HSE06-D3(BJ)//r2SCAN+rVV10 with a ωB97M-V cluster correction predicts that the etch step (*Si)2(*SiCl)Si• + CF4(g) → (*Si)2(*SiCl)SiF + CF3(g) (the dangling bond taking F from CF4) on silicon (100) surface in the 2×1 reconstruction with one chlorine atom at each end of every dimer (1.18 nm² cell) (remark: r2SCAN+rVV10 missed its lab check on barriers; semilocal DFT tends to lower or remove radicals' barriers) has an energy barrier from the adsorbed reactants to the transition state of 1.52 eV, a barrier height relative to the separated reactants of 1.40 eV, a transition-state energy relative to the adsorbed products of 1.67 eV and an overall activation energy (maximum energy rise from any state to any later state, desorption included) of 1.52 eV.
r2SCAN+rVV10 predicts that the reaction O-H* + SiMe3(NMe2) → O-SiMe2(NMe2)* + CH4 (first ligand exchange) on α-cristobalite SiO2(101) with 4.9 single silanols per nm² (1.63 nm² cell) (remark: this method missed its lab check on barriers; a higher saddle may lie on the way) has an activation barrier from the adsorbed state of 2.04 eV, a transition state energy with respect to the isolated reactants of 1.06 eV and a barrier for the back reaction of the adsorbed products of 3.03 eV.